{"compound": "PbCdSe2", "space_group": "R-3m", "method": "PBEsol", "remark": "doubtful: the gap is so narrow that the bands may be inverted", "direction-averaged hole mass mh (harmonic mean) [m₀]": 0.388}
{"compound": "InGa₂Al₃P₆", "space_group": "Cm", "system": "-0.8% uniaxial strain along [001]", "method": "PBEsol", "direction-averaged hole mass mh (harmonic mean) [m₀]": 0.278, "energy relative to the unstrained structure [meV atom⁻¹]": 0.359, "applied uniaxial stress (σ > 0 for tension) [GPa]": -0.642}
{"compound": "2H-WSSe", "space_group": "P63mc", "system": "+2% biaxial strain in the (0001) plane, other dimensions held", "method": "r2SCAN", "direction-averaged hole mass mh (harmonic mean) [m₀]": 0.625}
{"compound": "InSbS3", "space_group": "C2/m", "method": "PBEsol", "direction-averaged hole mass mh (harmonic mean) [m₀]": 0.695}
{"compound": "HgBe₃S₂Se₂", "space_group": "Pmm2", "system": "-1% biaxial strain in the (010) plane", "method": "r²SCAN+SOC", "remark": "doubtful", "direction-averaged hole mass mh (harmonic mean) [m₀]": 0.676}
{"compound": "RbKPtI₆", "space_group": "F4̄3m", "method": "PBE", "remark": "doubtful: the gap is so narrow that the bands may be inverted", "direction-averaged hole mass mh (harmonic mean) [m₀]": 0.736}
{"compound": "ordered Ge₀.₃Si₀.₇", "space_group": "Imm2", "method": "revTPSS", "direction-averaged hole mass mh (harmonic mean) [m₀]": 0.186}
{"compound": "Sn4S7Se", "space_group": "R3m", "system": "-2.4% biaxial strain in the (10-10) plane", "method": "LDA", "remark": "doubtful", "direction-averaged hole mass mh (harmonic mean) [m₀]": 0.693}
{"compound": "MoSeTe", "space_group": "P6̄m2", "method": "GLLB-SC", "direction-averaged hole mass mh (harmonic mean) [m₀]": 0.732}
{"compound": "Ge2SSe", "space_group": "Pmn21", "method": "GLLB-SC", "direction-averaged hole mass mh (harmonic mean) [m₀]": 0.405}
{"compound": "MgGeO2", "space_group": "P4/nmm", "method": "LDA", "direction-averaged hole mass mh (harmonic mean) [m₀]": 1.153}
{"compound": "W₂MoO₉", "space_group": "Cmmm", "system": "+1.5% shear strain between [100] and [010]", "method": "PBE", "remark": "doubtful", "direction-averaged hole mass mh (harmonic mean) [m₀]": 1.759}
{"compound": "Mg₂Cd₂SiGeO₈", "space_group": "Imm2", "method": "PBE", "direction-averaged hole mass mh (harmonic mean) [m₀]": 1.056}
{"compound": "YScTa₂O₈", "space_group": "P2", "system": "+0.8% biaxial strain in the (001) plane", "method": "PBEsol", "remark": "doubtful", "direction-averaged hole mass mh (harmonic mean) [m₀]": 2.734}
{"compound": "carbon dioxide (CO₂)", "space_group": "P6₂22", "system": "at 6 GPa", "method": "PBEsol", "remark": "doubtful", "direction-averaged hole mass mh (harmonic mean) [m₀]": 1.650}
{"compound": "Ruddlesden–Popper Sr₃Ti₂O₇", "space_group": "I4/mmm", "system": "-1.6% uniaxial strain along [110]", "method": "optB88-vdW", "direction-averaged hole mass mh (harmonic mean) [m₀]": 1.439}
{"compound": "potassium hexachlorostannate (K₂SnCl₆)", "space_group": "P2₁/c", "system": "+1.6% biaxial strain in the (010) plane", "method": "TASK", "remark": "doubtful", "direction-averaged hole mass mh (harmonic mean) [m₀]": 3.063}
{"compound": "W₂MoS₆", "space_group": "Cm", "system": "+2.4% biaxial strain in the (001) plane, other dimensions held", "method": "GFN1-xTB (tight binding)", "direction-averaged hole mass mh (harmonic mean) [m₀]": 0.754, "energy relative to the unstrained structure [meV atom⁻¹]": 8.267, "average of the two in-plane principal stresses (tension taken as positive) [GPa]": 3.001}
{"compound": "sodium molybdate (Na₂MoO₄)", "space_group": "Cmcm", "method": "r2SCAN", "direction-averaged hole mass mh (harmonic mean) [m₀]": 2.143}
{"compound": "NaLuTi2O6", "space_group": "Amm2", "system": "at 2.5 GPa", "method": "WC", "direction-averaged hole mass mh (harmonic mean) [m₀]": 1.408}
{"compound": "rubidium hydride (RbH)", "space_group": "Fm3̄m", "system": "on the lattice of KH", "method": "PBEsol", "direction-averaged hole mass mh (harmonic mean) [m₀]": 0.643}
{"compound": "Cd4HgS5", "space_group": "P63mc", "method": "PBEsol", "direction-averaged hole mass mh (harmonic mean) [m₀]": 0.341, "ΔE relative to the P3m1 ordered structure (20% unlike pairs) [meV atom⁻¹]": 0.074}
{"compound": "AuAlAsI", "space_group": "R3m", "method": "PBEsol+D3(BJ)", "direction-averaged hole mass mh (harmonic mean) [m₀]": 0.250}
{"compound": "PAsO₄", "space_group": "Pnma", "system": "-1% biaxial strain in the (100) plane", "method": "LDA", "direction-averaged hole mass mh (harmonic mean) [m₀]": 1.818, "energy relative to the unstrained structure [meV atom⁻¹]": 1.159, "average of the two in-plane principal stresses (tension taken as positive) [GPa]": -1.615}
{"compound": "Y₂ScAlO₆", "space_group": "P6̄m2", "system": "at 9 GPa", "method": "AM05", "direction-averaged hole mass mh (harmonic mean) [m₀]": 1.360}
{"compound": "Cs2CdSeSO6", "space_group": "R3m", "system": "at 1.5 GPa", "method": "LDA", "remark": "doubtful", "direction-averaged hole mass mh (harmonic mean) [m₀]": 2.994}
{"compound": "CdZnIn₄O₈", "space_group": "F4̄3m", "system": "-0.75% uniaxial strain along [001]", "method": "PBE", "remark": "doubtful", "direction-averaged hole mass mh (harmonic mean) [m₀]": 2.905}
{"compound": "4H-silicon carbide", "system": "-1.5% biaxial strain in the (10-10) plane", "method": "PBE", "direction-averaged hole mass mh (harmonic mean) [m₀]": 0.593, "lab value": "unstrained SiC (4H, P63mc): hole mass 1 m_e (300 K)"}
{"compound": "K₂Sn₂Se₅", "space_group": "C2/c", "method": "mBJ", "direction-averaged hole mass mh (harmonic mean) [m₀]": 1.007}
{"compound": "PbCdSSe", "space_group": "Pmm2", "method": "r2SCAN", "remark": "doubtful", "direction-averaged hole mass mh (harmonic mean) [m₀]": 0.734}
{"compound": "WTeMo₂O₁₂", "space_group": "Cm", "system": "-1% biaxial strain in the (001) plane", "method": "PBEsol", "remark": "doubtful", "direction-averaged hole mass mh (harmonic mean) [m₀]": 1.566, "energy relative to the unstrained structure [meV atom⁻¹]": 3.803}
{"compound": "HfZrGe₂O₈", "space_group": "I4̄m2", "method": "r2SCAN", "direction-averaged hole mass mh (harmonic mean) [m₀]": 2.422}